With HSE06+D3(BJ), we obtain for interstitial H near the interface of h-BN on monolayer MoS2 (3.6 Å into the h-BN from interface 2, bonded to 1 N at charge +1, bonded to 2 B at charge -1, Fermi level at the VBM of monolayer MoS2, against H2 molecules) (remark: one site in one model; not converged with the cell's size; not checked against measurements) a defect formation energy in charge state 0 of 2.62 eV and a defect formation energy in charge state -1 of 4.46 eV.
Calculations on the reaction SiH3SiH2SiH2* → SiH2SiH2* + SiH3* on Si-terminated TiSi(210) (axes b < c < a) with RPBE//rev-vdW-DF2 (remark: an adsorbate has partly split) yield an Ea from the adsorbed reactant of 0.55 eV.
With r2SCAN meta-GGA, we obtain for a Ga atom (bonded to 4 O; 3.80 Å from the defect) at an O vacancy holding two H (charge 0; as two H on metals; the missing O was bonded to 2 In, 1 Ga and 1 Zn; nearest metals Zn at 1.9 Å, Ga at 2.1 Å, In at 2.5 Å, In at 3.1 Å and In at 3.6 Å) in amorphous In-Ga-Zn oxide (In:Ga:Zn = 3:2:1) (remark: such values missed their lab check; a learned potential made the glass) a nuclear quadrupole coupling constant C_Q of ⁷¹Ga of 28.7 MHz and an EFG asymmetry parameter η of 0.67.
Calculations on an O atom (bonded to 1 Hf at 2.02 Å and 2 Zr at 2.16 to 2.23 Å; 1.9 Å into the amorphous Hf0.5Zr0.5O2 from the SiO2/Hf0.5Zr0.5O2 interface nearest the channel's lower face) in a stack of Hf0.5Zr0.5O2/SiO2/(001) Si heterostructure with HSE06 hybrid DFT (remark: one small model of the interface) yield an O IAO charge (ground state) of -0.82 e.
Calculations on gaseous ZnCl2(OH2) with PBE0-D3(BJ) yield a dipole moment of 4.58 D, a HOMO level of -8.52 eV, a calculated HOMO-LUMO energy gap of 7.17 eV, a ZPE correction to the electronic energy of 70.7 kJ/mol, an entropy at 298 K and standard pressure of 359 J/(mol K) and a harmonic wavenumber of the strongest infrared band of 309 cm-1.
Calculations on γ-MoC (P-6m2) with r2SCAN + Boltzmann transport with electron-phonon scattering (remark: this method missed its lab check) yield a ρph along the a axis at 295 K of 7.60 μΩ-cm, a c-axis phonon-limited resistivity at 295 K of 9.85 μΩ-cm, a phonon-limited resistivity 3/Tr(σ) at 295 K of 8.23 μΩ-cm and a phonon-limited electron mean free path at 295 K, calculated as ρλ divided by the phonon-limited resistivity of 21.0 nm.
Calculations on the gas-phase dissociative electron attachment e⁻ + TiCl(NMe2)2 → Ti(NMe2)2 + Cl⁻ with ωB97M-V//ωB97X-D3(BJ) (remark: not checked against measurements) yield a thermochemical threshold Eth(0 K) of 1.56 eV.
Calculations on a freestanding 1.06 nm thick membrane with (110) surface orientation, made of IrAl (Pm-3m) (5 atomic layers) with r2SCAN meta-GGA yield a N(EF) of 0.365 states/(eV atom).